First-principles data

CH3CH2I* → C2H5* + I* on Ru(0001) by harmonic transition-state theory on rev-vdW-DF2 (remark: this method missed its lab check on barriers; further bonds break past the saddle) => lg(k_fwd/s⁻¹) at 200 °C 12.6, lg(k_fwd/s⁻¹) at 300 °C 12.7, lg(k_fwd/s⁻¹) at 400 °C 12.8, base-10 logarithm of the per-site reverse rate constant in s⁻¹ at 300 °C and unit coverages -1.3, log₁₀ of the surface reaction probability per collision from the gas phase at 300 °C 0.0
the reaction MoO2Br2* → MoOBr2* + O* on Mo(110) by harmonic transition-state theory on RPBE//rev-vdW-DF2 (remark: it probably has a faster way to split; further bonds break past the saddle) => lg(k_fwd/s⁻¹) at 200 °C 9.2, lg(k_fwd/s⁻¹) at 300 °C 9.8, lg(k_fwd/s⁻¹) at 400 °C 10.2, base-10 logarithm of the per-site reverse rate constant in s⁻¹ at 300 °C and unit coverages 8.0, log₁₀ of the surface reaction probability per collision from the gas phase at 300 °C 0.0